Calculated properties

Ge(111), with one H on each top Ge atom, etch step (*Ge)Ge(OH)3 + HF(g) → *GeH + GeF(OH)3(g) (HF breaking the last Ge-Ge back bond), 1.25 nm² cell | r2SCAN+rVV10 | new Ge-H bond length in the product: 1.54 Å